{"compound": "Hg3Ga3Se4Te2", "system": "sheet", "method": "PBEsol+D3(BJ)", "average DOS within approximately ±0.2 eV of the Fermi level [states/eV per atom]": 0.265}
{"compound": "CaAgZnSi2", "space_group": "I-4m2", "method": "DFT-HSE06", "average DOS within approximately ±0.2 eV of the Fermi level [states/eV per atom]": 0.152, "shear modulus (VRH average) [GPa]": 49.67, "VRH-averaged elastic modulus E [GPa]": 122.8, "elastic constant C11 [GPa]": 138.8, "elastic constant C12 [GPa]": 37.00, "elastic constant C13 [GPa]": 48.39}
{"compound": "ReFe", "space_group": "Pmma", "system": "on the lattice of MnFe", "method": "mBEEF", "average DOS within approximately ±0.2 eV of the Fermi level [states/eV per atom]": 0.688, "average vF [10⁵ m/s]": 5.127}
{"compound": "C3Ge3Si2", "space_group": "R3m", "method": "DFT-r2SCAN", "average DOS within approximately ±0.2 eV of the Fermi level [states/eV per atom]": 0.178}
{"compound": "Ti4RhCu", "space_group": "Cmmm", "method": "DFT (LDA)", "average DOS within approximately ±0.2 eV of the Fermi level [states/eV per atom]": 0.570}
{"compound": "NbSi4C5", "space_group": "R3m", "method": "DFT-r2SCAN", "average DOS within approximately ±0.2 eV of the Fermi level [states/eV per atom]": 0.235}
{"compound": "ZrRu5Si4", "space_group": "P4/mmm", "system": "+3.38% [001]/[100] shear strain", "method": "mBEEF", "average DOS within approximately ±0.2 eV of the Fermi level [states/eV per atom]": 0.353}
{"compound": "Mo2FeB2 (molybdenum iron boride)", "space_group": "P4/mbm", "system": "(110) in-plane biaxial strain of +2.4%", "method": "DFT-r2SCAN", "average DOS within approximately ±0.2 eV of the Fermi level [states/eV per atom]": 0.485, "spin polarization P close to the Fermi level [%]": 12.14, "maximum atom-resolved spin moment [μB]": 2.330, "strain-induced change in total energy [meV/atom]": 21.31, "half-trace of the in-plane stress tensor (compression negative) [GPa]": 13.02}
{"compound": "Nb4GaC2", "space_group": "R-3m", "method": "N12", "average DOS within approximately ±0.2 eV of the Fermi level [states/eV per atom]": 0.424}
{"compound": "MnRuRhGe", "space_group": "F-43m", "system": "(001) in-plane biaxial strain of -3%", "method": "rMS-RPBEl", "average DOS within approximately ±0.2 eV of the Fermi level [states/eV per atom]": 0.547, "average vF [10⁵ m/s]": 2.640, "spin polarization P close to the Fermi level [%]": 93.15, "maximum atom-resolved spin moment [μB]": 3.464}
{"compound": "Fe4Ni5", "space_group": "I4/mmm", "method": "DFT-PBEsol", "average DOS within approximately ±0.2 eV of the Fermi level [states/eV per atom]": 1.060, "spin polarization P close to the Fermi level [%]": -68.09, "maximum atom-resolved spin moment [μB]": 2.643}
{"compound": "Rh4Ru", "space_group": "R-3m", "system": "using the Rh4Ni cell parameters", "method": "DFT-PBEsol", "average DOS within approximately ±0.2 eV of the Fermi level [states/eV per atom]": 1.102}
{"compound": "SrAlB2O6", "space_group": "R-3", "method": "DFT-PBEsol", "average DOS within approximately ±0.2 eV of the Fermi level [states/eV per atom]": 0.962}
{"compound": "Fe6NiGe", "space_group": "P4/mmm", "method": "DFT-PBEsol", "average DOS within approximately ±0.2 eV of the Fermi level [states/eV per atom]": 0.842, "spin polarization P close to the Fermi level [%]": -28.23, "maximum atom-resolved spin moment [μB]": 2.369}
{"compound": "Ag (elemental silver)", "system": "(111) in-plane biaxial strain of -1.5%", "method": "DFT-PBEsol", "average DOS within approximately ±0.2 eV of the Fermi level [states/eV per atom]": 0.259, "average vF [10⁵ m/s]": 14.29}
{"compound": "ZrRhAl5", "space_group": "P4/mmm", "system": "-1.6% biaxial strain in the (100) plane", "method": "AM05", "average DOS within approximately ±0.2 eV of the Fermi level [states/eV per atom]": 0.321}
{"compound": "Pd5Au", "space_group": "P4/mmm", "method": "MS0", "average DOS within approximately ±0.2 eV of the Fermi level [states/eV per atom]": 1.461}
{"compound": "In (indium)", "space_group": "Im-3m", "method": "WC+SOC", "average DOS within approximately ±0.2 eV of the Fermi level [states/eV per atom]": 0.458, "average vF [10⁵ m/s]": 14.60}
{"compound": "Pd3Si", "space_group": "Pm-3m", "system": "using the Ni3Si cell parameters", "method": "SCAN", "average DOS within approximately ±0.2 eV of the Fermi level [states/eV per atom]": 0.238, "average vF [10⁵ m/s]": 3.693}
{"compound": "IrPd2", "space_group": "I4/mmm", "method": "WC", "average DOS within approximately ±0.2 eV of the Fermi level [states/eV per atom]": 1.800, "average vF [10⁵ m/s]": 3.164}
{"compound": "Zr2NiAu", "space_group": "Pmc21", "method": "DFT-PBEsol", "average DOS within approximately ±0.2 eV of the Fermi level [states/eV per atom]": 0.951}
{"compound": "SbTe", "space_group": "Fm-3m", "method": "v2-sregTM", "average DOS within approximately ±0.2 eV of the Fermi level [states/eV per atom]": 0.660, "average vF [10⁵ m/s]": 13.21}
{"compound": "La2FeCdO6", "space_group": "R-3", "method": "DFT-PBEsol", "average DOS within approximately ±0.2 eV of the Fermi level [states/eV per atom]": 0.600, "spin polarization P close to the Fermi level [%]": -99.99, "maximum atom-resolved spin moment [μB]": 1.721}
{"compound": "ScZr2Au3Al3", "space_group": "Amm2", "system": "using the ScZr2Cu3Al3 cell parameters", "method": "MVS", "average DOS within approximately ±0.2 eV of the Fermi level [states/eV per atom]": 0.340}
{"compound": "MgPd5Sn", "space_group": "P4/mmm", "method": "HISS", "average DOS within approximately ±0.2 eV of the Fermi level [states/eV per atom]": 0.334}
{"compound": "Au6In", "space_group": "R-3", "method": "HSEsol", "average DOS within approximately ±0.2 eV of the Fermi level [states/eV per atom]": 0.246}
{"compound": "Hf2Zr6ON", "space_group": "Fm-3m", "method": "DFT-r2SCAN", "average DOS within approximately ±0.2 eV of the Fermi level [states/eV per atom]": 0.771}
{"compound": "Zr2CoNiSi2", "space_group": "C2/m", "system": "under uniaxial strain of +1.5% in the [100] direction, other dimensions fixed", "method": "optB86b-vdW", "average DOS within approximately ±0.2 eV of the Fermi level [states/eV per atom]": 0.625}
{"compound": "FeSi2", "space_group": "Fm-3m", "system": "+1.5% biaxial strain in the (111) plane, other dimensions held", "method": "DFT-HSE06", "average DOS within approximately ±0.2 eV of the Fermi level [states/eV per atom]": 0.607, "average vF [10⁵ m/s]": 6.675}
{"compound": "Ni2AuAl4", "space_group": "R-3m", "system": "using the Ni2CuAl4 cell parameters", "method": "DFT (LDA)", "average DOS within approximately ±0.2 eV of the Fermi level [states/eV per atom]": 0.447}
{"compound": "La3PbN2", "space_group": "I4/mmm", "method": "WC", "average DOS within approximately ±0.2 eV of the Fermi level [states/eV per atom]": 0.608}
{"compound": "Ta2W3C2N3", "space_group": "Amm2", "system": "-4.5% biaxial strain in the (010) plane", "method": "BLYP", "remark": "doubtful: the k-mesh, or the interpolation on it, may be too coarse", "average DOS within approximately ±0.2 eV of the Fermi level [states/eV per atom]": 0.186}